Simulation summary

- Na5AgTe3 (I-4m2): r2SCAN+rVV10 mass density 3.76 g/cm3, formation energy ΔEcp relative to the most competing phases 40 meV per atom, crystal binding energy relative to isolated atoms 2.73 eV/atom
- Ga4(NH3)(NH2)Cl9 (P1): r2SCAN+D4 mass density 2.65 g/cm3
- RbNaBr6 (P2/m): r2SCAN mass density 3.48 g/cm3, formation energy ΔEcp relative to the most competing phases 17 meV per atom, crystal binding energy relative to isolated atoms 2.19 eV/atom
- ZnWN2 (P6_3/mmc): HSE06 mass density 10.12 g/cm3
- NaLa(CO3)2 (Pmc2_1): r2SCAN mass density 3.74 g/cm3, crystal binding energy relative to isolated atoms 6.01 eV/atom
- BaRhH3 (Pm-3m): PBEsol mass density 7.00 g/cm3, density of states at the Fermi level 0.20 per eV per atom
- ZnNiO2 (Fd-3m): r2SCAN+U mass density 6.86 g/cm3
- AlB3 (R-3m): r2SCAN mass density 2.73 g/cm3, formation energy ΔEcp relative to the most competing phases 105 meV per atom, crystal binding energy relative to isolated atoms 5.49 eV/atom, density of states at the Fermi level 0.21 per eV per atom